Within rev-vdW-DF2, the reaction HCHO* → CH2* + O* on Al-terminated NiAl(100) (remark: not checked against measurements) is found to have a reaction energy relative to isolated adsorbed species, without coadsorbate interactions of -1.35 eV. Within PBEsol on HSE06 geometries, a nearest-neighbor Al_Hf–Sc_Hf pair in o-hafnium oxide (Pca2_1, No. 29) (charge -1, spin 1/2, about C1 symmetry, nucleus: Sc with 7 O at 2.04 to 2.57 Å, part of the defect, 2.57 Å from the atom with the most spin) (remark: not checked against measurements; this charge is never the stable one; the electron may be partly the host's own) is found to have a nuclear quadrupole coupling constant of ⁴⁵Sc of -17.7 MHz. Within r²SCAN molecular dynamics, the recoil ejection of AlF from the surface of (111) surface of aluminum, initially bare, with 4.8 fluorine atoms added per square nanometer (AlF kicked as a unit along the outward surface normal, shared ligands included, bound by 8 Al-Al and 1 F-Al bonds, Al 4.36 Å below the topmost atom, 0.83 nm² supercell, T = 0 K, one 5.486 eV recoil trajectory) is found to have a change in AlF height from 0 to 154.19 fs of 3.53 Å, a change in AlF height from 0 to 190.15 fs of 4.03 Å, a change in AlF height from 0 to 229.38 fs of 4.51 Å and a change in AlF height from 0 to 275.14 fs of 5.00 Å. the breaking of the Si-N bond by H2F3⁻(aq) in SiN_x modeled as the cluster Si(NH2)(OH)2-NHSiH3 (3 extra explicit H2O, [etchant] = 1 M, associative pathway) was studied in ωB97M-V/SMD//B3LYP-D4 (remark: this method missed its lab check), where its G(reactant complex) − G(separated reactants) at 25 °C equals -0.5 kJ/mol, its ΔG_TS1 relative to the sum of the isolated reactants (Si–F bond making, T = 25 °C) equals 8.7 kJ/mol, its ΔG(INT1, adduct) at 25 °C relative to separated reactants equals -44.2 kJ/mol, its Gibbs free energy of the second transition state (H transfer) relative to the separated reactants at 25 °C equals -3.5 kJ/mol, its free energy of intermediate 2 (an adduct) with respect to the isolated reactants at 25 °C equals -34.7 kJ/mol and its relative Gibbs energy of TS3 (Si-N scission, 25 °C, separated reactants = 0) equals -5.5 kJ/mol. Within BEEF-vdW on rev-vdW-DF2 geometries, an ordered monolayer of the amine C6H7N (R-NH2 → RNH2*, R = phenyl) on bare GaN(10-10) (3.04 molecules per nm², 1 per cell) (remark: not checked against measurements; protons moved, so the layer isn't quite the equation's product) is found to have a per-molecule reaction energy ΔEr (from the uncoated surface and gaseous reactant, ΔEr < 0 favorable) of -2.22 eV. A nearest-neighbor Sn_Ga–V_O pair in β-gallium oxide (Ga site with 4 O neighbours at a mean 1.84 Å and O site with 3 Ga neighbours at a mean 1.91 Å, magnetic moment 1 μ_B at q = +2 and 0 μ_B at q = +1, metastable configuration at q = +2) was studied in HISS (remark: one charge is never the lowest (negative U); the pair isn't bound at some charges; such barriers missed their lab check, and real ones can be far lower), where its height of the crossing point above the initial-state minimum in the configuration coordinate diagram, electron capture at q = +2 equals 1.26 eV and its electron capture barrier from Marcus theory (initial charge state +2) equals 1.36 eV. Within rev-vdW-DF2, Ni(CH2CHCH2)2 adsorbed on Ni/Si-terminated NiSi(111) precovered with 5.2 CH3 per nm² (1.16 nm² cell) is found to have a net Bader charge of the adsorbate of 0.00 e, an adsorbate-induced work function change of -0.09 eV and a highest harmonic vibrational frequency of the adsorbate of 3108 1/cm. the aqueous conversion of [WF4(OH)(H2O)]⁻ (octahedral, triplet) to [WF4(OH)(H2O)]⁻ (octahedral, singlet) was studied in PBE0-D3(BJ)/SMD//B3LYP-D4 with no outer waters (remark: not checked against measurements), where its standard ΔG at 25 °C equals 86.6 kJ/mol. aqueous-phase HF2⁻ attack cleaving the B–O linkage of a B(OH)2-OSi(OH)3 cluster representing borosilicate glass (1 additional explicit water molecule(s), etchant 1 mol/L, associative pathway) was studied in ωB97M-V/SMD//B3LYP-D4 (remark: this method missed its lab check; with so few waters the barrier may be far off), where its ΔG‡ at 25 °C (maximum rise in G from the reactants or any prior minimum) equals 46.4 kJ/mol, its log₁₀(k_TST/s⁻¹) per bond (25 °C, [etchant] = 1 M) equals 4.7 and its base-10 logarithm of the second-order rate constant per bond in L/(mol·s) from the Eyring equation at 25 °C and infinite dilution equals 4.9. the aqueous cleavage of the Si-O bond of Si(OH)2F-OSi(OH)3 (a cluster model of SiO2) by HF2⁻ (no further explicit waters, etchant at 1 mol/L, associative path) was studied in PBE0-D3(BJ)/SMD//B3LYP-D4 (remark: this method missed its lab check; with so few waters the separated reactants lie too high, so the etchant seems too reactive), where its G(reactant complex) − G(separated reactants) at 25 °C equals -17.4 kJ/mol, its ΔG_TS1 relative to the sum of the isolated reactants (Si–F bond making, T = 25 °C) equals 8.7 kJ/mol, its Gibbs free energy of the intermediate (adduct) relative to the separated reactants at 25 °C equals -8.9 kJ/mol, its ΔG_TS2 (Si-O breaking + H transfer, T = 25 °C, relative to the free reactants) equals 25.2 kJ/mol and its ΔG of the product complex vs. separated reactants (25 °C) equals -28.0 kJ/mol. The band of the rock of NH2 bonded to Si (the 3rd highest in wavenumber of 3 such; one mode per cell) at the reacting site after the step N-H* + Hf(NMe2)4 → N-Hf(NMe2)3* + HNMe2 on β-Si3N4(0001) surface terminated with 6.0 NH2 and 6.0 NH per nm² (cell covering 1.5 square nanometres) was studied in rev-vdW-DF2 (remark: not checked against measurements; the product may have lower forms), where its surface-normal component of the infrared intensity per cell equals 1.4 km/mol. Within r²SCAN-D4//ωB97X-D3(BJ), the gas-phase oxidative addition Ru(acac)2(CO) + HI → RuH(acac)2I(CO) (acac: acetylacetonate) (remark: the same calculation in ωB97M-V missed its lab check on transition metals' reaction enthalpies; a species has a lower, rearranged form) is found to have a reaction enthalpy ΔHr (298 K) of -30.1 kJ/mol. Within r2SCAN meta-GGA, a Ga atom (bonded to 4 O; 3.12 Å from the defect) at an O vacancy with one H 2.3 Å away (charge -1; as H on metal; the missing O was bonded to 2 Ga and 1 Zn; the metals nearest to the vacant site are Zn at 1.2 Å, Ga at 1.7 Å, Ga at 2.5 Å, Ga at 3.0 Å and Ga at 3.1 Å) in amorphous GaZnO_x (Ga/Zn = 2/1) (remark: not checked against measurements; a learned potential made the glass; metals trap two of the electrons; without the cell's charged background, about 0.2 eV higher per unit of positive charge; with the core hole its sign may differ) is found to have an initial-state ΔBE(Ga 1s) vs. the Ga mean in the defect-free film of 0.23 eV and a Ga 1s BE shift (initial state only, same atom, defective minus pristine) of 0.03 eV. 1L-WS2 on polar 1L α-In2Se3 (√7×√7 on 2×2, rotated 19°, polar layer strained to match, dipole switched from pointing away from WS2 to pointing toward it) was studied in r²SCAN+rVV10 (remark: not checked against measurements), where its energy change per unit area equals 0.97 meV Å⁻², its change in the electric potential rise from the lower to the upper vacuum region equals 2.371 V, its change in conduction band offset (WS2 CBM minus polar-layer CBM) equals -1.067 eV and its change in the average electrostatic potential at the WS2 atoms relative to that at the polar-layer atoms equals 1.118 V. Within r2SCAN meta-GGA, tantalum carbide (TaC) (Fm-3m, No. 225) (tensile loading in the [110] direction, uniaxial stress state) (remark: past the first instability in r2SCAN) is found to have a true stress in tension at 10% strain of 39.8 GPa, a true stress in tension at 12.5% strain of 45.9 GPa, a true stress in tension at 15% strain of 50.4 GPa, a true stress in tension at 17.5% strain of 53.5 GPa, a true stress in tension at 20% strain of 55.1 GPa and a true stress in tension at 22.5% strain of 56.5 GPa. Within r²SCAN+rVV10 on rescaled rev-vdW-DF2 geometries, O out-diffusion at the stepped Ir(211) surface (most weakly bound atom of a 15.1 atoms/nm² O adlayer (11 per cell), the rest remaining adsorbed, from its most stable site at a depth of 2.15–4.3 Å to its most stable subsurface site within 2.15 Å of the surface) (remark: not checked against measurements) is found to have an energy barrier for the entire pathway, neglecting zero-point vibrational energy of 1.87 eV. Within harmonic transition-state theory on optB88-vdW//rev-vdW-DF2, the reaction CHNH* → CH* + NH* on Al/Cu-terminated η2-CuAl(001) (axes b < c < a) (remark: the same calculation in rev-vdW-DF2 missed its lab check on barriers) is found to have a 200 °C forward rate constant, log10(k/s⁻¹) of -1.8, a 300 °C forward rate constant, log10(k/s⁻¹) of 0.9, a 400 °C forward rate constant, log10(k/s⁻¹) of 2.7 and a log10 of the reverse reaction rate per site in s⁻¹ at unit coverages and 300 °C of 0.2. A nearest-neighbor B_Si–F_i pair in 4H-silicon carbide (P6_3mc, No. 186) (4H polytype, charge -1, spin 1/2, on the quasi-cubic site of Si, about C1 symmetry, nucleus: Si with 4 C at 1.83 to 1.89 Å, 4.29 Å from the atom with the most spin) was studied in r²SCAN on HSE06 geometries (remark: this charge is never the stable one; the isotropic part lacks core polarization), where its isotropic HFCC of ²⁹Si equals -31.9 MHz and its ²⁹Si anisotropic hyperfine parameter b (with A∥ = a + 2b) equals -3.25 MHz. Within DFT (PBEsol), an individual molybdenum adatom on a two-monolayer pseudomorphic cobalt film on Rh(111) (remark: functionals disagree on its spin; the added element's arrangement is assumed) is found to have a hcp−fcc hollow-site energy difference of -0.370 eV. Within HSE06 on r²SCAN geometries, an O atom (bonded to 4 Zn; 3.52 Å from the defect) at interstitial H (charge +1; as a hydroxyl; nearest metals Zn at 2.4 Å, Zn at 2.5 Å, Zn at 2.6 Å, In at 2.7 Å and Zn at 3.0 Å) in amorphous InZnO_x (In/Zn = 1/2) (remark: such values missed their lab check; a learned potential made the glass) is found to have a NQCC C_Q for ¹⁷O of 2.25 MHz. The Pt_Al defect in Al7ScN8 (Cm, No. 8) (ordered alloy, Wyckoff position 2a, coordinated by 4 N at an average distance of 1.91 Å) was studied in DD-RSH-CAM (remark: spin-orbit coupling matters here, and is left out; less sure for a partly filled d or f shell), where its double acceptor level (1−/2−) above Ev equals 3.85 eV, its double acceptor level (1−/2−) below Ec equals 2.15 eV, its triple acceptor level (2−/3−) above Ev equals 4.50 eV and its triple acceptor level (2−/3−) below Ec equals 1.50 eV. the gas-phase ion-pair formation e⁻ + CrO2(OiPr)2 → CrO(OiPr)2⁺ + O⁻ + e⁻ was studied in B2GP-PLYP-D3(BJ)//ωB97X-D3(BJ) (remark: not checked against measurements; the double hybrid and the other functionals disagree; spin-contaminated), where its thermochemical threshold Eth(0 K) equals 13.07 eV. CdPt2Ca2 (Immm, No. 71) was studied in PBEsol + Boltzmann transport (remark: the same calculation in r2SCAN missed its lab check), where its phonon-limited electron mean free path at 295 K along the a axis, calculated as ρλ divided by the phonon-limited resistivity equals 13.0 nm, its electron mean free path λ along b at 295 K, from the ρλ product and the phonon-limited resistivity equals 13.1 nm, its phonon-limited electron mean free path at 295 K along the c axis, calculated as ρλ divided by the phonon-limited resistivity equals 15.4 nm, its current-weighted electron MFP along a at 295 K equals 14.1 nm, its λe along b (current-weighted, T = 295 K) equals 14.0 nm and its λe along c (current-weighted, T = 295 K) equals 16.7 nm. Within r2SCAN meta-GGA, the Sc_Hf defect in hafnium silicate (HfSiO4) (I4_1/amd, No. 141) (q = -1) is found to have a mean Bader charge per atom for 4 O atoms lying 2.1 Å from the defect center of -1.49 e, a mean Bader charge per atom for 4 O atoms lying 2.3 Å from the defect center of -1.49 e, a mean Bader charge per atom for 2 Si atoms lying 3.0 Å from the defect center of 3.19 e, a mean Bader charge per atom for 4 Hf atoms lying 3.6 Å from the defect center of 2.73 e and a Bader charge of one Si atom 3.6 Å from the defect center of 3.18 e.